DFT results

Task: estimate the r2SCAN+SOC result for substitutional calcium on the barium site (site 2 of 2) in Ba3O9ScZr2 in P-3m1, No. 164 (1/6 substitution).
Answer: average DOS within approximately ±0.4 eV of the Fermi level 0.666 states/eV per atom

Q: What does r2SCAN0 give for Se substituting for S (site 1 of 2) in Cd2OS in Cm (25% Se)?
A: The calculated largest energy gap near the Fermi level is 1.891 eV and the calculated ε(lowest unoccupied) − ε(highest occupied) is 1.891 eV.

Q: What does HSE06 give for CsN9Sr in C2/c, No. 15?
A: The calculated largest energy gap near the Fermi level is 5.187 eV and the calculated ε(lowest unoccupied) − ε(highest occupied) is 5.187 eV.

Q: What does GGA-PBEsol give for Zr2NiZn3 in P63/mmc?
A: The incompressibility is 133 GPa.